Calculated properties

crystal; symmetry; case; functional; remark; result
cleavage of chlorine from surface-bound AlClF₂, with AlF₂ and Cl both staying adsorbed, on Al₃Ta(110) terminated by aluminum; -; -; harmonic transition-state theory on optB88-vdW//rev-vdW-DF2; the same calculation in rev-vdW-DF2 missed its lab check on barriers; "log10(k_f/s⁻¹) at 200 °C 5.0; log10(k_f/s⁻¹) at 300 °C 6.4; log10(k_f/s⁻¹) at 400 °C 7.4; log10 of the reverse rate coefficient in s⁻¹ per surface site at 300 °C, for unit coverages of the reacting species 12.0; log10 of the reaction probability per incident gas molecule at 300 °C 0.0"
clean Cu(111) surface; -; butanoic acid adsorbed, 0.88 nm² cell, gas at 10 Pa; transition-state theory on optB88-vdW//r2SCAN+rVV10; not checked against measurements; log10 θ_mol,eq (fractional, non-reactive) at 250 °C -6.6
4H-SiC/SiO₂ heterostructure formed on the polar faces; -; "Si atom (bonded to 1 H at 1.48 Å and 3 C at 1.86 to 1.88 Å; bonded to the added H; 0.9 Å into the 4H-SiC from the interface at the Si face (0001) of 4H-SiC) at interstitial H (charge 0; spin moment 1 μB; 0.6 Å into the amorphous SiO2 from the interface at the Si face (0001) of 4H-SiC) in a stack"; HSE06; one small model of the interface; ground-state IAO charge of Si 0.92 e
reaction Mo((CH3)3CN)2(N(CH3)2)2* + O* → Mo(CH3C(CH2)(CH3)N)((CH3)3CN)(N(CH3)2)2* + OH* on Mo(110) precovered with 4.6 O per nm²; -; 1.75 nm² cell; harmonic transition-state theory on RPBE//rev-vdW-DF2; may be too fast, as any rise to the separated fragments isn't counted; "log10 of the site-normalized forward rate constant in s⁻¹ at unit coverages, 200 °C -9.3; log10 of the site-normalized forward rate constant in s⁻¹ at unit coverages, 300 °C -5.5; log10 of the site-normalized forward rate constant in s⁻¹ at unit coverages, 400 °C -2.9"
gaseous Ga(OAc)3; -; name: tris(acetato)gallium; ωB97M-V//ωB97X-D3(BJ); -; "Ga-centred 4s character of the orbital holding the additional electron in the structurally rearranged anion 40 %; O-centred 2p character of the orbital holding the additional electron in the structurally rearranged anion 26 %; Ga-centred 4p character of the orbital holding the additional electron in the structurally rearranged anion 23 %; excess-electron MO character beyond the occupied free-atom AO shells in the rearranged anion 6 %; spatial extent (rms radius) of the excess-electron orbital in the anion at its rearranged geometry 1.9 Å"
gas-phase dissociative electron attachment e⁻ + MoMeF → MoF⁻ + CH3; -; -; ωB97M-V//ωB97X-D3(BJ); "not checked against measurements; a ground state's spin is unsure"; thermochemical threshold at 0 K 1.56 eV
gas-phase dissociative electron attachment e⁻ + AlCpMe2 → AlMe2⁻ + Cp; -; -; ωB97M-V//ωB97X-D3(BJ); not checked against measurements; thermochemical threshold at 0 K 2.59 eV
CH₂C(CH)O adsorbate on Pt(111); -; -; RPBE//rev-vdW-DF2; the same calculation in rev-vdW-DF2 missed its lab check; formation energy referenced to gas-phase CH₄, H₂O and H₂ 4.65 eV
interstitial Ti inside the layer in free-standing monolayer 2H-WS2; -; -; r2SCAN+rVV10+SOC; "the same atoms are lower as another defect; such values missed their lab check"; "trap level E_t − E_v (−/2−) 2.30 eV; trap depth E_c − E_t (−/2−) -0.58 eV; vacuum-aligned ε(-1/-2) -3.43 eV"
0°-aligned H-MoTe₂ homobilayer with the top layer's anions over the bottom layer's cations (AbA BcB); -; under a vertical pressure of 0.5 GPa, sites lettered from the bottom, anions in capitals; r2SCAN+rVV10; not checked against measurements; interlayer charge transfer (electrons moved from the lower to the upper layer) 1.82 ×10¹² cm⁻²
ordered Ge₀.₂₅Si₀.₇₅; P4̄m2, No. 115; point defect Ptᵢ, an ordered alloy; DD-RSH-CAM; this charge state isn't settled; "d_min(Pt–Si), q = +1 2.34 Å; d_min(Pt–Si), q = 0 2.35 Å"
polar orthorhombic (Pca21) ZrO2 with Sc on 3.12% of the cation sites and Nb on 3.12% of the cation sites; -; stress-free, one quasi-random Zr30ScNbO64 cell, single domain, axis 1 the long one and 3 along the polarization as counted from fluorite; HSE06; not checked against measurements; "elastic tensor component C11 339 GPa; elastic tensor component C22 399 GPa; elastic tensor component C33 394 GPa; elastic tensor component C23 128 GPa; elastic tensor component C13 95 GPa; elastic tensor component C12 128 GPa"
wurtzite AlN; P6₃mc, No. 186; V(Al)-B(Al), in the lowest form on its migration path; r2SCAN; "a rival form or path lies close; not checked against measurements"; "lowest principal elastic dipole moment at charge -3 and E_F = E_v (positive sign: defect expands the lattice) -27.2 eV; middle eigenvalue of the elastic dipole tensor, charge state -3, E_F at the valence band maximum (positive for lattice expansion) 6.5 eV; highest elastic dipole principal value for the defect with charge -3, Fermi level at the top of the valence band (expansion positive) 13.0 eV"
the reaction Co(PF3)4* → Co(PF3)3* + PF3* on Al/Co-terminated CoAl(110); -; -; RPBE//rev-vdW-DF2; -; forward barrier E_a,fwd, referenced to the adsorbed reactant 0.04 eV
zinc-blende Ge₀.₅Si₀.₅; F4̄3m, No. 216; point defect Ca(Si), ordered model, neutral, Ca relaxed off the site; HSE06 (partly with r2SCAN force constants) + T-matrix and Boltzmann transport; "the same calculation in r2SCAN missed its lab check; rough, as it's largely extrapolated to long waves; rough, as its electronic state depends on the k-points; the real, disordered material conducts heat much less well; rough, as it relaxed to another structure than r2SCAN's; that move may be an artifact of one k-point; rough, as its distortion may be an artifact of one k-point"; phonon thermal conductivity at 300 K and a defect density of 1 × 10²¹ cm⁻³ 7.25 W m⁻¹ K⁻¹
the gas-phase dissociation BH2(NEt2) → BH2 + NEt2; -; -; B2GP-PLYP-D3(BJ)//ωB97X-D3(BJ); not checked against measurements; dissociation energy at 0 K 5.54 eV
reaction star-C4* → CCC* + C* on Al/Rh-terminated RhAl(110); -; star-C4: three bare carbon atoms around a fourth; r2SCAN+rVV10//rev-vdW-DF2; not checked against measurements; reaction energy at infinite separation of the adsorbed species -0.71 eV
chlorine substituting for oxygen in amorphous InGaZnO₄; -; at an O site originally bonded to Ga at 1.90 Å, Zn at 2.13 Å, In at 2.18 Å, In at 2.25 Å, Fermi level at the conduction band minimum, against ½Cl2 and ½O2; DD-PBE0; "a learned potential made the glass; not checked against measurements; one site in one model; the ion has left its site, so it's more like an interstitial near a neutral vacancy; includes a lasting rearrangement of the glass"; energy of formation for charge state -1 2.46 eV
a-SiO₂ (4.1 OH/nm²); -; "reaction [C11H19O2]* + RuO4 → [C11H19O2]O2RuO2* at a full inhibitor layer of 2,2,6,6-tetramethyl-3,5-heptanedione (enol) (bound by Hthd + OH* → C11H19O2* + H2O; 1.4 per nm²), 1.45 nm² cell, gas at 10 Pa"; transition-state theory on HSE06-D3(BJ)//r2SCAN+rVV10; "not checked against measurements; one patch of a glass that a learned potential made; the product can fall back, so it assumes a further step that takes 1 s; the reference layer relaxed to a lower form; the slab has a lower form; with estimated vibrations"; "common logarithm of the net per-site reaction rate in s⁻¹ at 150 °C, competition from other reactions ignored -2.0; common logarithm of the net per-site reaction rate in s⁻¹ at 250 °C, competition from other reactions ignored -1.6; common logarithm of the net per-site reaction rate in s⁻¹ at 350 °C, competition from other reactions ignored -1.2"
isolated neutral Ni–Zn diatomic system; -; lowest electronic state found, relative to the separate atoms; scalar-relativistic r2SCAN; not checked against measurements; "potential energy of interaction with the atoms 0.25 Å apart 8791.3 eV; potential energy of interaction with the atoms 0.3 Å apart 5706.4 eV; potential energy of interaction with the atoms 0.35 Å apart 3908.9 eV; potential energy of interaction with the atoms 0.4 Å apart 2630.6 eV; potential energy of interaction with the atoms 0.45 Å apart 1805.1 eV; potential energy of interaction with the atoms 0.5 Å apart 1274.5 eV"
InI + Cl⁺ + 2e⁻ channel in the electron ionization of gas-phase InClI; -; -; ωB97M-V//ωB97X-D3(BJ); not checked against measurements; thermochemical threshold at 0 K 15.03 eV
amorphous phase of In-Ga-Zn-O with 1:4:1 cation stoichiometry; -; "O atom (bonded to 2 Ga and 2 Zn; 3.61 Å from the defect) at interstitial H (charge -1; as H on metal; nearest metals Ga at 1.6 Å, Ga at 2.9 Å, Ga at 3.1 Å, In at 3.2 Å and In at 3.2 Å)"; LAK on r2SCAN geometries; "such values missed their lab check; a learned potential made the glass; usually not the lowest form at this charge; includes a lasting rearrangement of the glass"; ¹⁷O C_Q -2.39 MHz
rock salt Al0.67Sc0.33N with Zn on 12.5% of the cation sites and compensating vacancies on 4.17% of the N sites; -; stress-free, one quasi-random Al26Sc16Zn6N46 cell; HSE06 on r2SCAN+rVV10 geometries; not checked against measurements; "ΔE_VBM with respect to the wurtzite phase (aligned at anion sites) 0.69 eV; lowest unoccupied level relative to that of the wurtzite phase, aligned at the anions 0.61 eV"
Ru monomer on bare GaAs(110); -; including any reaction with the surface; HSE06+D3(BJ)//r2SCAN+rVV10; "the same calculation in r2SCAN+rVV10 missed its lab check; it reacts with the surface, and a lower structure may well be missing"; energy gain on adsorption of an isolated atom, E(slab) + E(free atom) − E(adatom/slab) 3.80 eV
amorphous phase of In-Ga-Zn-O with 1:2:1 cation stoichiometry; -; "Ga atom (bonded to 4 O; to 5 O without the defect; 2.62 Å from the defect) at an O vacancy holding one H (charge -1; as H on metal; the missing O was bonded to 3 Ga; nearest metals In at 1.6 Å, Zn at 1.7 Å, In at 2.6 Å, Ga at 2.7 Å and Zn at 3.9 Å)"; r2SCAN; "such values missed their lab check; a learned potential made the glass; metals trap two of the electrons, and in HSE06 such forms are almost never as stable as charge +1"; "C_Q (e²qQ/h) of ⁷¹Ga -13.6 MHz; asymmetry η_Q of the quadrupole coupling tensor 0.81"
ordered Hf₀.₅Zr₀.₅O₂; P1̄, No. 2; point defect Si(Zr), an ordered alloy; r2SCAN with HSE06 band edges; a further charge may be stable; lowest stable charge state -2 e
gaseous Co(NH2)2; -; name: diamidocobalt; binary-encounter-Bethe (BEB) theory on Hartree-Fock orbitals with an ωB97M-V threshold; "not checked against measurements; its ionization threshold is unsure; Hartree-Fock's electronic state may differ from DFT's"; "total electron-impact ionization cross section at 10 eV 0.142 Å²; total electron-impact ionization cross section at 12 eV 0.645 Å²; total electron-impact ionization cross section at 15 eV 1.53 Å²; total electron-impact ionization cross section at 20 eV 3.18 Å²; total electron-impact ionization cross section at 30 eV 5.56 Å²; total electron-impact ionization cross section at 50 eV 7.73 Å²"
amorphous Si₃N₄ with 4.3 NH₂ and 4.3 NH per 100 Å² of surface; -; "reaction N-H* + Hf(MeCp)2Me(OMe) → N-Hf(MeCp)2(OMe)* + CH4 (Hf(MeCp)2Me(OMe) = methoxo(methyl)bis(methylcyclopentadienyl)hafnium) at a full inhibitor layer of acetylacetone (enol) (bound by Hacac + NH2* → C5H7O2* + NH3; 3.4 per nm²), less one molecule per cell,, 1.16 nm² cell"; r2SCAN+rVV10; "not checked against measurements; an unconfirmed saddle; its edge-sharing tetrahedra may be unusually reactive; one patch of a glass that a learned potential made; the slab has a lower form"; "E_TS − E(separated reactants) 1.39 eV; activation barrier relative to the adsorbed state 2.31 eV; shift of the transition-state energy by the inhibitor, inhibited less uninhibited surface, each at its best site 1.37 eV"
bare W(110); -; "reaction HfCp(NMe2)3 → Hf(C5H5)(NMe2)2* + NMe2* (HfCp(NMe2)3 = (cyclopentadienyl)tris(dimethylamido)hafnium) at a full inhibitor layer of N,N-dimethylaniline (bound by PhNMe2 → C8H10N* + ½ H2; 2.0 per nm²), 1.48 nm² cell"; optB88-vdW//r2SCAN+rVV10; "not checked against measurements; from a constrained structure, not a true saddle"; "E_TS − E(separated reactants) 5.64 eV; activation barrier relative to the adsorbed state 6.74 eV; shift of the transition-state energy by the inhibitor, inhibited less uninhibited surface, each at its best site 7.87 eV"
gaseous ScCp3; -; name: tris(cyclopentadienyl)scandium; ωB97M-V//ωB97X-D3(BJ); -; "C 2p AO contribution to the ionized MO (vertical ionization) 98 %; √⟨r²⟩ of the orbital emptied upon vertical ionization 2.8 Å"
polar orthorhombic HfO₂ whose cation sites are 12.5% Gd and 6.25% Si, with 3.12% of the O sites vacant to compensate; -; stress-free, one quasi-random Hf26Gd4Si2O62 cell, single domain, axis 1 the long one and 3 along the polarization as counted from fluorite; r2SCAN+rVV10; "not checked against measurements; the polar phase is strongly distorted"; "elastic tensor component C44 65 GPa; elastic tensor component C55 49 GPa; elastic tensor component C66 85 GPa"
Li/1H-WS₂ free-standing monolayer with one S2 double vacancy, both S atoms of a column removed (one Li atom); -; -; rev-vdW-DF2 on r2SCAN+rVV10 geometries; "not checked against measurements; the path crosses beside the opening"; penetration barrier through the sheet from the landing site 4.98 eV